Calculations on MgTi₂Ga [I4̄m2, No. 119] with MACE-MPA-0 (machine-learned potential) yield a lowest optical phonon at the zone centre (negative if imaginary) of 97.07 cm⁻¹.

Calculations on Mo₄NbN₄ [I4/m, No. 87] with r2SCAN meta-GGA yield a density of states within about 0.2 eV of the Fermi level of 0.302 states/eV per atom.